tetragonal ordered Hg0.5Zn0.5F2 [I4_1/a] / DFT (r2SCAN) / magnetic moment per atom: 0.0 μB per atom
monoclinic mercury nickel selenide (HgNiSe2) [P2_1/c] / r2SCAN+rVV10 / magnetic moment per atom: 0.0 μB per atom
NiWO4 [I41md] / r2SCAN+U (remark: the magnetic order is undecided) / magnetic moment per atom: 0.3 μB per atom
Tl3PbNi4O14 [R-3m] / DFT (r2SCAN) (remark: the magnetic order is undecided) / magnetic moment per atom: 0.0 μB per atom
V8Mn5Al3 [R3m] / DFT (r2SCAN) / magnetic moment per atom: 0.7 μB per atom
monoclinic sodium zirconium sulfide (Na2ZrS3) [C2/m] / hybrid DFT (HSE06) / magnetic moment per atom: 0.0 μB per atom
tetragonal potassium aluminum telluride (KAlTe2) [I-42d] / DFT (r2SCAN) / magnetic moment per atom: 0.0 μB per atom
monoclinic AlVSiBO6 [C2] / r2SCAN+U / magnetic moment per atom: 0.0 μB per atom
ScMn4Ga8 [I4/mmm] / DFT (r2SCAN) (remark: the magnetic order is undecided) / magnetic moment per atom: 0.8 μB per atom
trigonal tin niobium fluoride (SnNbF6) [P-3] / r2SCAN+rVV10 / magnetic moment per atom: 0.0 μB per atom
orthorhombic molybdenum manganese carbide (MoMn2C2) [Cmcm] / DFT (r2SCAN) / magnetic moment per atom: 1.1 μB per atom
Mg4V3O7 [C2/m] / r2SCAN+U / magnetic moment per atom: 0.0 μB per atom
trigonal hafnium niobium selenide (HfNbSe4) [P3m1] / r2SCAN+rVV10 (remark: the magnetic order is undecided) / magnetic moment per atom: 0.2 μB per atom
trigonal Ge2Te [P3m1] / r2SCAN+rVV10 (remark: the magnetic order is undecided) / magnetic moment per atom: 0.0 μB per atom
orthorhombic FeAl (iron monoaluminide) [Imma] / revTPSS / magnetic moment per atom: 0.0 μB per atom
tetragonal WSiO4 [I4_1/a] / r2SCAN+U / magnetic moment per atom: 0.0 μB per atom
CoAl3O6 [R-3] / DFT (r2SCAN) / magnetic moment per atom: 0.0 μB per atom
trigonal indium boride (In3B4) [P-3m1] / DFT-PBEsol / magnetic moment per atom: 0.0 μB per atom
monoclinic Mn2Co4SiAs [P2_1/m] / DFT (r2SCAN) / magnetic moment per atom: 1.4 μB per atom
NbTeF2 [C2/m] / r2SCAN+rVV10 / magnetic moment per atom: 0.0 μB per atom
L10 NiCu / DFT (r2SCAN) / magnetic moment per atom: 0.2 μB per atom
monoclinic cobalt rhodium oxide (CoRh3O6) [Pc] / r2SCAN+U / magnetic moment per atom: 0.2 μB per atom
monoclinic GeC (germanium carbide) [C2/m] / r2SCAN+rVV10 / magnetic moment per atom: 0.0 μB per atom
orthorhombic Li2GeIrO6 [P222_1] / DFT (r2SCAN) / magnetic moment per atom: 0.0 μB per atom